Calculated properties

According to MS1, trigonal NaYZn2Ga2 (space group P-3m1, No. 164) (remark: doubtful: it includes the strain energy of another functional's geometry) has a ΔHf of -0.36 eV per atom.
At the MACE-MPA-0 (machine-learned potential) level, orthorhombic MnFe5PtCo (space group Amm2, No. 38) shows a ΔHf of -0.02 eV per atom.
At the PET-OMAD-S (machine-learned potential) level, Sn2Hg3Se2Te3 (space group C2/m) shows a ΔHf of -0.20 eV per atom.
According to GGA-PBEsol, orthorhombic TaNiSi3 (space group Cmmm, No. 65) has a ΔHf of -0.26 eV per atom.